Formula  Space group  Case  Theory  Remark  Result
gaseous Ru(hfac)(CO)2  -  name: dicarbonyl(hexafluoroacetylacetonato)ruthenium  ωB97M-V//ωB97X-D3(BJ)  not checked against measurements  adiabatic ionization energy 8.36 eV
initially bare Mo(110), then modified (added H: 28.6 per nm²)  -  recoil ejection of MoH2 from the surface, kick along the outward normal to the group MoH2 as a whole, which has 6 Mo-Mo and 5 Mo-H bonds to the surface and whose Mo lies 1.59 Å below the highest atom, 0.84 nm² cell at 0 K  r²SCAN molecular dynamics  this method missed its lab check on differences between elements' cohesive energies; may be off, as the trajectory didn't conserve energy well  threshold recoil energy (at which the Mo leaves as MoH4) 6.47 eV
MoP  P-6m2  Pd migration by the interstitial mechanism  r2SCAN  -  Bader charge of Pd (in the lowest state) -0.83 e; magnetic moment of Pd (in the lowest state) 0 μB; relaxation volume (in the lowest state) 20.9 Å³; shortest Pd-P distance (in the lowest state) 2.14 Å; shortest Pd-Mo distance (in the lowest state) 2.61 Å
CoCl₂ adsorbate on the CoAl(110) slab with mixed Al–Co termination and a pre-existing H adlayer of 6.6 atoms/nm²  -  surface cell area 0.91 nm²  RPBE//rev-vdW-DF2  the same calculation in rev-vdW-DF2 missed its lab check on clean surfaces  adsorption energy (negative if bound) -1.64 eV
the reaction AlH3Cl* + Cu* → AlH2Cl* + CuH* on Al/Cu-terminated η2-CuAl(001) (axes b < c < a)  -  -  optB88-vdW//rev-vdW-DF2  this method puts whole depositions too far uphill  reaction energy (each species adsorbed separately) -0.24 eV
SiO₂ on strained Si₀.₅Ge₀.₅(001) lattice-matched in plane to Si  -  O atom (bonded to 2 Si at 1.62 Å with an angle of 128°; 2.5 Å from the defect's centre; 3.6 Å into the amorphous SiO2 from the interface) at interstitial H (charge 0; spin moment 1 μB; 1.8 Å into the amorphous SiO2 from the interface) in a stack  PBEsol ΔSCF on HSE06 geometries  atoms' shifts narrowly missed their lab check; one small model of the interface; the alloy is an ordered stand-in  initial-state part of the O 1s shift (relative to the same atom without the defect) -0.22 eV; final-state (screening) part of the O 1s shift (relative to the same atom without the defect) 0.25 eV
amorphous oxide with a metal composition of In:Ga:Zn = 5:1:3  -  O atom (neighbours Zn at 1.91 Å (which has 4 O), Zn at 1.97 Å (4 O), In at 2.20 Å (4 O), In at 2.33 Å (4 O); 2.63 Å from the defect) at an O vacancy with one H 2.5 Å away (charge -1; as H on metal; the missing O was bonded to 3 In and 1 Zn; the metals nearest to the vacant site are In at 1.6 Å, In at 1.8 Å, Zn at 2.7 Å, In at 2.7 Å and In at 3.3 Å)  LAK ΔSCF on r²SCAN geometries  not checked against measurements; a learned potential made the glass; metals trap two of the electrons, and in HSE06 such forms are almost never as stable as charge +1; without the cell's charged background, about 0.2 eV higher per unit of positive charge  core-level O 1s binding-energy shift (relative to its element's mean in the defect-free film) -0.58 eV
wurtzite AlN  P63mc  Sb on N's site, charge -1, spin 1/2, about Cs symmetry  DD-PBE0 on HSE06 geometries  -  net spin on all the Al atoms 0.64 electrons; net spin on all the N atoms 0.36 electrons; net spin on all the Sb atoms 0.00 electrons
cubic diamond (C)  -  substitutional Mo (Mo_C), 1E20 defects/cm3 of charge +2, Mo relaxes away from the ideal site, phonon scattering by carriers not included  PBEsol (partly with r²SCAN force constants) + T-matrix and Boltzmann transport  the same calculation in r2SCAN missed its lab check on dopants that give free carriers; from a small supercell, whose images affect the defect strongly  lattice thermal conductivity at 200 K 666 W/(m K); lattice thermal conductivity at 400 K 354 W/(m K); lattice thermal conductivity at 600 K 319 W/(m K)
a-GaZnO (Ga:Zn = 1:2)  -  O atom (bonded to 3 Zn; 2.64 Å from the defect) at an O vacancy holding one H (charge -1; as H on metal; the missing O was bonded to 1 Ga and 3 Zn; nearest metals Zn at 1.3 Å, Ga at 1.7 Å, Zn at 2.0 Å, Zn at 2.1 Å and Zn at 3.2 Å)  r2SCAN  such values missed their lab check; a learned potential made the glass; it may ionize in a larger cell; metals trap two of the electrons, and in HSE06 such forms are almost never as stable as charge +1  quadrupole coupling C_Q of ¹⁷O 5.04 MHz; field-gradient asymmetry η 0.47
layered hexagonal (held flat) Al0.75Sc0.25N with Zr on 6.25% of the cation sites and compensating vacancies on 2.08% of the cation sites  -  clamped to the wurtzite phase's (0001) plane at +2% biaxial strain, one quasi-random Al32Sc12Zr3N48 cell  PBEsol  not checked against measurements  lattice constant a 3.349 Å; lattice constant c 4.390 Å
decomposition of surface-bound Pt(CH₂CHCH₂)₂ to surface-bound Pt(CH₂CHCH₂)(CH₂CHCH) and H on Si-terminated PtSi(011) (b < a < c) bearing an Cl precoverage of 5.7 per nm²  -  surface cell area 1.58 nm²  harmonic transition-state theory on RPBE//rev-vdW-DF2  the layer rearranges into a higher form than its reference, and a lower one may exist; the barrier may be too low, as DFT didn't follow the whole path; may be too fast, as any rise to the separated fragments isn't counted; the reactant is unbound in this method, so this means little  log10 of the forward rate constant in s⁻¹ (200 °C) 5.0; log10 of the forward rate constant in s⁻¹ (300 °C) 6.3; log10 of the forward rate constant in s⁻¹ (400 °C) 7.3